gaseous SeH(SiH3), name: hydrido(silyl)selenium by binary-encounter-Bethe (BEB) theory on Hartree-Fock orbitals with an ωB97M-V threshold (remark: not checked against measurements) => total electron ionization (EI) cross-section maximum 9.02 Å², energy of the electron-impact ionisation cross-section maximum 58 eV
gaseous LaH3, name: lanthanum trihydride by binary-encounter-Bethe (BEB) theory on Hartree-Fock orbitals with an ωB97M-V threshold (remark: not checked against measurements; Hartree-Fock's electronic state may differ from DFT's) => total electron ionization (EI) cross-section maximum 8.28 Å², energy of the electron-impact ionisation cross-section maximum 52 eV
gaseous GeEt, name: ethylgermanium by binary-encounter-Bethe (BEB) theory on Hartree-Fock orbitals with an ωB97M-V threshold (remark: not checked against measurements) => total electron ionization (EI) cross-section maximum 10.0 Å², energy of the electron-impact ionisation cross-section maximum 60 eV
gaseous NbF5(AsH3), name: (arsine)pentafluoroniobium by binary-encounter-Bethe (BEB) theory on Hartree-Fock orbitals with an ωB97M-V threshold (remark: not checked against measurements; Hartree-Fock's electronic state may differ from DFT's) => total electron ionization (EI) cross-section maximum 11.8 Å², energy of the electron-impact ionisation cross-section maximum 104 eV